{"formula": "Hf₃MoAl₈", "sg": "No. 160", "xc": "r2SCAN", "interband ε2 (3 eV)": 19, "interband ε2 (5 eV)": 12}
{"formula": "luzonite (Cu₃AsS₄)", "xc": "r2SCAN", "absorption of a small sphere in water (400 to 700 nm) [μm²/μm³]": 8.9, "absorption of a small sphere in water (700 to 1350 nm) [μm²/μm³]": 6.5}
{"formula": "SrAgGa₂Sn", "sg": "No. 44", "xc": "r2SCAN", "field gradient Vzz (Sn) [×10²¹ V/m²]": -6.16, "field gradient's asymmetry (Sn)": 0.07}
{"formula": "KTiHF₆", "sg": "No. 1", "xc": "r2SCAN", "electrons per atom (filled shells, F 2p)": 5.6, "band centre from the valence band top (filled shells, F 2p) [eV]": -1.48}
{"formula": "Ba₄TbPd₃O₁₂", "sg": "No. 12", "xc": "r2SCAN", "formation energy [eV per atom]": -2.0}
{"formula": "ordered K₀.₂Na₀.₈Br", "sg": "No. 12", "xc": "r2SCAN+SOC", "valence spin splitting [meV]": 0.00, "valence spin splitting coefficient α [eV Å]": 0.00, "conduction spin splitting [meV]": 0.00, "conduction spin splitting coefficient α [eV Å]": 0.00}
{"formula": "NaRuO₃", "sg": "No. 148", "xc": "HSE06", "theoretical band gap [eV]": 2.3}
{"formula": "MnSnSbO₆", "sg": "No. 15", "xc": "HSE06", "theoretical least direct gap [eV]": 2.34, "theoretical band gap with spin-orbit coupling [eV]": 2.22}
{"formula": "C₈H₂₄AuIP₂", "sg": "No. 63", "xc": "r2SCAN+rVV10", "field gradient Vzz (P) [×10²¹ V/m²]": -4.85, "field gradient's asymmetry (P)": 0.17, "field gradient Vzz (I) [×10²¹ V/m²]": -1.78, "field gradient's asymmetry (I)": 0.54, "quadrupole coupling size (I) [MHz]": 29.6, "highest NQR line (I) [MHz]": 8.44}
{"formula": "TlMnSbSe₃", "sg": "No. 11", "xc": "r2SCAN+rVV10", "electrons per atom (filled shells, Tl 6s)": 1.9, "band centre from the valence band top (filled shells, Tl 6s) [eV]": -4.71, "electrons per atom (filled shells, Tl 6p)": 1.0, "electrons per atom (filled shells, Mn 3d)": 5.4, "band centre from the valence band top (filled shells, Mn 3d) [eV]": -2.84, "electrons per atom (filled shells, Sb 5s)": 1.9}
{"formula": "Zr₂TaRu₅Si₂", "sg": "No. 127", "xc": "r2SCAN", "interband ε2 (0.5 eV)": 21, "interband ε2 (0.75 eV)": 14, "interband ε2 (1 eV)": 13, "interband ε2 (1.25 eV)": 17, "interband ε2 (1.5 eV)": 16, "interband ε2 (2 eV)": 23}
{"formula": "Sr₂Ca₂IrO₆", "sg": "No. 5", "xc": "r2SCAN", "volume [Å³ per atom]": 14}
{"formula": "Ti₃Ni₇As₄", "sg": "No. 12", "xc": "r2SCAN", "resistivity times mean free path along worst axis [×10⁻¹⁶ Ω m²]": 29.1}
{"formula": "La₂Rh₄InSb₃", "sg": "No. 115", "xc": "r2SCAN", "resistivity times mean free path along worst axis [×10⁻¹⁶ Ω m²]": 43.0, "spin polarisation of current [%]": 7}
{"formula": "Hg4TeSe2S", "sg": "I-42m", "xc": "r2SCAN+rVV10", "field gradient Vzz (Te) [×10²¹ V/m²]": -2.99, "field gradient's asymmetry (Te)": 0.00, "field gradient Vzz (Se) [×10²¹ V/m²]": -1.14, "field gradient's asymmetry (Se)": 0.00, "field gradient Vzz (S) [×10²¹ V/m²]": 1.96, "field gradient's asymmetry (S)": 0.00}
{"formula": "TlMnSeF₂", "sg": "No. 123", "xc": "r2SCAN", "sizes of spin moments (with spin-orbit coupling, Mn) [μB]": 4.00}
{"formula": "LaYRh₂", "sg": "No. 38", "xc": "r2SCAN", "shear modulus [GPa]": 24.5, "Young's modulus [GPa]": 67.3, "Poisson ratio": 0.38, "density [g/cm³]": 8.08, "hydrostatic bulk modulus [GPa]": 90.0, "universal anisotropy index": 1.1}
{"formula": "Na2ZrBr6", "sg": "P-31m", "xc": "r2SCAN+rVV10", "nearest neighbours (Zr–Br) [Å]": 2.64, "nearest neighbours (Na–Br) [Å]": 2.92}
{"formula": "Co4Al5Si", "sg": "C2/m", "xc": "r2SCAN", "volume [Å³ per atom]": 13}
{"formula": "Tb₃WO₆(BO₃)", "sg": "No. 173", "xc": "r2SCAN", "mean Bader basin volume (Tb) [Å³]": 13.5, "mean Bader basin volume (W) [Å³]": 8.8, "mean Bader basin volume (B) [Å³]": 1.4, "mean Bader basin volume (O) [Å³]": 12.9}
{"formula": "CsNaPtSb₂", "sg": "No. 63", "xc": "HSE06", "theoretical band gap [eV]": 1.0}
{"formula": "Cs₂KAsO₄", "sg": "No. 11", "xc": "r2SCAN", "distance to the next valence band [eV]": 0.00}
{"formula": "EuSn3", "sg": "Pm-3m", "xc": "r2SCAN", "electrons per atom (filled shells, Sn 5p)": 2.4, "band centre from the Fermi level (filled shells, Sn 5p) [eV]": -2.81}
{"formula": "Li2(BF4)F", "sg": "I41/amd", "xc": "r2SCAN", "field gradient Vzz (Li) [×10²¹ V/m²]": -0.28, "field gradient's asymmetry (Li)": 0.44, "quadrupole coupling size (Li) [MHz]": 0.269, "highest NQR line (Li) [MHz]": 0.139, "field gradient Vzz (B) [×10²¹ V/m²]": 0.082, "field gradient's asymmetry (B)": 0.00}